| formula | space group | case | functional | remark | result |
|---|---|---|---|---|---|
| CuAl2-type AgIn₂ | - | - | r2SCAN + Boltzmann transport | this method missed its lab check | phonon-limited electrical resistivity along a at 673 K 28.6 uOhm cm; electron-phonon resistivity at 673 K along [001] 31.3 uOhm cm; average electrical resistivity over crystal directions at 673 K, phonon scattering only 29.4 uOhm cm |
| MgZn2-type LuOs₂ | - | - | PBEsol + Boltzmann transport | the same calculation in r2SCAN missed its lab check; the mean free path is too short for Boltzmann transport to be reliable | phonon-limited electrical resistivity along a at 673 K 200 uOhm cm; electron-phonon resistivity at 673 K along [001] 87.5 uOhm cm; average electrical resistivity over crystal directions at 673 K, phonon scattering only 140 uOhm cm |
| orthorhombic CaAg | Cmcm | - | RPBE + Boltzmann transport | the same calculation in r2SCAN missed its lab check | phonon-limited electrical resistivity along a at 673 K 31.4 uOhm cm; b-axis phonon-limited resistivity at 673 K 26.1 uOhm cm; electron-phonon resistivity at 673 K along [001] 15.1 uOhm cm; average electrical resistivity over crystal directions at 673 K, phonon scattering only 22.0 uOhm cm |
| tetragonal HfNi₂Si₂ | I4/mmm | - | r2SCAN with spin–orbit coupling + Boltzmann transport | the same calculation in r2SCAN missed its lab check | phonon-limited electrical resistivity along a at 673 K 37.7 uOhm cm; electron-phonon resistivity at 673 K along [001] 20.5 uOhm cm; average electrical resistivity over crystal directions at 673 K, phonon scattering only 29.4 uOhm cm |
| C40 TaSi₂ | - | - | r2SCAN with spin–orbit coupling + Boltzmann transport | the same calculation in r2SCAN missed its lab check | phonon-limited electrical resistivity along a at 673 K 99.9 uOhm cm; electron-phonon resistivity at 673 K along [001] 55.6 uOhm cm; average electrical resistivity over crystal directions at 673 K, phonon scattering only 79.0 uOhm cm |
| orthorhombic Rh₂Si | Pnma | - | r2SCAN + Boltzmann transport | this method missed its lab check; the mean free path is too short for Boltzmann transport to be reliable | phonon-limited electrical resistivity along a at 673 K 126 uOhm cm; b-axis phonon-limited resistivity at 673 K 137 uOhm cm; electron-phonon resistivity at 673 K along [001] 88.0 uOhm cm; average electrical resistivity over crystal directions at 673 K, phonon scattering only 113 uOhm cm |
| tetragonal Cu₂Sb | P4/nmm | - | r2SCAN with spin–orbit coupling + Boltzmann transport | the same calculation in r2SCAN missed its lab check | phonon-limited electrical resistivity along a at 673 K 21.3 uOhm cm; electron-phonon resistivity at 673 K along [001] 28.1 uOhm cm; average electrical resistivity over crystal directions at 673 K, phonon scattering only 23.2 uOhm cm |
| TiAl3-type HfGa₃ | - | - | PBEsol + Boltzmann transport | the same calculation in r2SCAN missed its lab check | phonon-limited electrical resistivity along a at 673 K 25.6 uOhm cm; electron-phonon resistivity at 673 K along [001] 28.2 uOhm cm; average electrical resistivity over crystal directions at 673 K, phonon scattering only 26.4 uOhm cm |
| YNi2Si2 | I4/mmm | - | PBEsol + Boltzmann transport | the same calculation in r2SCAN missed its lab check | phonon-limited electrical resistivity along a at 673 K 45.3 uOhm cm; electron-phonon resistivity at 673 K along [001] 25.7 uOhm cm; average electrical resistivity over crystal directions at 673 K, phonon scattering only 36.1 uOhm cm |
| hexagonal CaZn₅ | P6/mmm | - | PBEsol + Boltzmann transport | the same calculation in r2SCAN missed its lab check | phonon-limited electrical resistivity along a at 673 K 32.5 uOhm cm; electron-phonon resistivity at 673 K along [001] 21.9 uOhm cm; average electrical resistivity over crystal directions at 673 K, phonon scattering only 27.9 uOhm cm |
| D022 TaNi₃ | I4/mmm | - | r2SCAN + Boltzmann transport | this method missed its lab check | phonon-limited electrical resistivity along a at 673 K 20.9 uOhm cm; electron-phonon resistivity at 673 K along [001] 27.8 uOhm cm; average electrical resistivity over crystal directions at 673 K, phonon scattering only 22.8 uOhm cm |
| orthorhombic YNi₄Si | Cmmm | in the setting with a < b | RPBE + Boltzmann transport | the same calculation in r2SCAN missed its lab check | phonon-limited electrical resistivity along a at 673 K 51.5 uOhm cm; b-axis phonon-limited resistivity at 673 K 32.1 uOhm cm; electron-phonon resistivity at 673 K along [001] 40.6 uOhm cm; average electrical resistivity over crystal directions at 673 K, phonon scattering only 39.9 uOhm cm |
| hcp Os | - | - | r2SCAN with spin–orbit coupling + Boltzmann transport | - | phonon-limited electrical resistivity along a at 673 K 22.8 uOhm cm; electron-phonon resistivity at 673 K along [001] 14.9 uOhm cm; average electrical resistivity over crystal directions at 673 K, phonon scattering only 19.3 uOhm cm |
| hexagonal CaNi₂Si | P6₃/mmc | - | PBEsol + Boltzmann transport | the same calculation in r2SCAN missed its lab check | phonon-limited electrical resistivity along a at 673 K 19.1 uOhm cm; electron-phonon resistivity at 673 K along [001] 103 uOhm cm; average electrical resistivity over crystal directions at 673 K, phonon scattering only 26.2 uOhm cm |
| C49 HfSi₂ | Cmcm | - | RPBE + Boltzmann transport | the same calculation in r2SCAN missed its lab check | phonon-limited electrical resistivity along a at 673 K 38.5 uOhm cm; b-axis phonon-limited resistivity at 673 K 103 uOhm cm; electron-phonon resistivity at 673 K along [001] 32.5 uOhm cm; average electrical resistivity over crystal directions at 673 K, phonon scattering only 45.2 uOhm cm |
| hexagonal RhB | - | - | RPBE + Boltzmann transport | the same calculation in r2SCAN missed its lab check | phonon-limited electrical resistivity along a at 673 K 24.8 uOhm cm; electron-phonon resistivity at 673 K along [001] 16.2 uOhm cm; average electrical resistivity over crystal directions at 673 K, phonon scattering only 21.1 uOhm cm |
| tetragonal LiBi | P4/mmm | - | PBEsol + Boltzmann transport | the same calculation in r2SCAN missed its lab check | phonon-limited electrical resistivity along a at 673 K 17.3 uOhm cm; electron-phonon resistivity at 673 K along [001] 44.7 uOhm cm; average electrical resistivity over crystal directions at 673 K, phonon scattering only 21.7 uOhm cm |
| hexagonal NbS | P6̄m2 | - | r2SCAN + Boltzmann transport | this method missed its lab check | phonon-limited electrical resistivity along a at 673 K 56.2 uOhm cm; electron-phonon resistivity at 673 K along [001] 31.5 uOhm cm; average electrical resistivity over crystal directions at 673 K, phonon scattering only 44.5 uOhm cm |
| Ti₂InC MAX phase | - | - | r2SCAN + Boltzmann transport | this method missed its lab check | phonon-limited electrical resistivity along a at 673 K 23.0 uOhm cm; electron-phonon resistivity at 673 K along [001] 111 uOhm cm; average electrical resistivity over crystal directions at 673 K, phonon scattering only 31.3 uOhm cm |
| Ni2TaAl | Fm-3m | - | r2SCAN with spin–orbit coupling + Boltzmann transport | the same calculation in r2SCAN missed its lab check; the lattice has imaginary phonons at 295 K in one or more functionals; the mean free path is too short for Boltzmann transport to be reliable | intrinsic (phonon-limited) resistivity ρ at 673 K 146 uOhm cm |
| tetragonal Pd₂Be | I4/mmm | - | r2SCAN + Boltzmann transport | this method missed its lab check | phonon-limited electrical resistivity along a at 673 K 7.21 uOhm cm; electron-phonon resistivity at 673 K along [001] 11.8 uOhm cm; average electrical resistivity over crystal directions at 673 K, phonon scattering only 8.29 uOhm cm |
| tetragonal PdCd | P4/mmm | - | PBEsol + Boltzmann transport | the same calculation in r2SCAN missed its lab check | phonon-limited electrical resistivity along a at 673 K 9.59 uOhm cm; electron-phonon resistivity at 673 K along [001] 4.84 uOhm cm; average electrical resistivity over crystal directions at 673 K, phonon scattering only 7.23 uOhm cm |
| CrB-type YSi | Cmcm | - | r2SCAN + Boltzmann transport | this method missed its lab check | phonon-limited electrical resistivity along a at 673 K 175 uOhm cm; b-axis phonon-limited resistivity at 673 K 91.1 uOhm cm; electron-phonon resistivity at 673 K along [001] 28.5 uOhm cm; average electrical resistivity over crystal directions at 673 K, phonon scattering only 57.9 uOhm cm |
| tetragonal YAu₂ | I4/mmm | - | RPBE + Boltzmann transport | the same calculation in r2SCAN missed its lab check | phonon-limited electrical resistivity along a at 673 K 30.2 uOhm cm; electron-phonon resistivity at 673 K along [001] 22.6 uOhm cm; average electrical resistivity over crystal directions at 673 K, phonon scattering only 27.2 uOhm cm |
| LuPdIn | P-62m | - | PBEsol + Boltzmann transport | the same calculation in r2SCAN missed its lab check | phonon-limited electrical resistivity along a at 673 K 121 uOhm cm; electron-phonon resistivity at 673 K along [001] 53.6 uOhm cm; average electrical resistivity over crystal directions at 673 K, phonon scattering only 85.2 uOhm cm |
| tetragonal Zr₂Al | I4/mcm | - | RPBE + Boltzmann transport | the same calculation in r2SCAN missed its lab check; the mean free path is too short for Boltzmann transport to be reliable | phonon-limited electrical resistivity along a at 673 K 144 uOhm cm; electron-phonon resistivity at 673 K along [001] 89.8 uOhm cm; average electrical resistivity over crystal directions at 673 K, phonon scattering only 120 uOhm cm |
| θ-CuAl2 | I4/mcm | - | PBEsol + Boltzmann transport | the same calculation in r2SCAN missed its lab check | phonon-limited electrical resistivity along a at 673 K 12.4 uOhm cm; electron-phonon resistivity at 673 K along [001] 11.9 uOhm cm; average electrical resistivity over crystal directions at 673 K, phonon scattering only 12.2 uOhm cm |
| orthorhombic YPd | Cmcm | - | r2SCAN + Boltzmann transport | this method missed its lab check | phonon-limited electrical resistivity along a at 673 K 35.8 uOhm cm; b-axis phonon-limited resistivity at 673 K 63.0 uOhm cm; electron-phonon resistivity at 673 K along [001] 25.6 uOhm cm; average electrical resistivity over crystal directions at 673 K, phonon scattering only 36.2 uOhm cm |
| trigonal Pt₂Al₃ | P3̄m1 | - | r2SCAN + Boltzmann transport | this method missed its lab check | phonon-limited electrical resistivity along a at 673 K 12.4 uOhm cm; electron-phonon resistivity at 673 K along [001] 22.7 uOhm cm; average electrical resistivity over crystal directions at 673 K, phonon scattering only 14.6 uOhm cm |
| Ni3Sn | Pmmn | with the a axis shorter than b | r2SCAN + Boltzmann transport | this method missed its lab check | phonon-limited electrical resistivity along a at 673 K 16.7 uOhm cm; b-axis phonon-limited resistivity at 673 K 22.7 uOhm cm; electron-phonon resistivity at 673 K along [001] 18.3 uOhm cm; average electrical resistivity over crystal directions at 673 K, phonon scattering only 18.9 uOhm cm |
| Ru2Al3 | I4/mmm | - | PBEsol + Boltzmann transport | the same calculation in r2SCAN missed its lab check | phonon-limited electrical resistivity along a at 673 K 16.8 uOhm cm; electron-phonon resistivity at 673 K along [001] 55.7 uOhm cm; average electrical resistivity over crystal directions at 673 K, phonon scattering only 21.9 uOhm cm |
| orthorhombic W₂CoB₂ | Immm | - | RPBE + Boltzmann transport | the same calculation in r2SCAN missed its lab check | phonon-limited electrical resistivity along a at 673 K 51.5 uOhm cm; b-axis phonon-limited resistivity at 673 K 36.6 uOhm cm; electron-phonon resistivity at 673 K along [001] 68.4 uOhm cm; average electrical resistivity over crystal directions at 673 K, phonon scattering only 48.9 uOhm cm |